{"formula": "ordered Sn0.25Ge0.75S", "sg": "Pm", "xc": "optB88-vdW", "remark": "doubtful: it includes the strain energy of another functional's geometry", "ΔE_f [eV/atom]": -0.54}
{"formula": "NbCrN2", "sg": "P4/mmm", "xc": "MACE-MPA-0 (machine-learned potential)", "ΔE_f [eV/atom]": -0.65}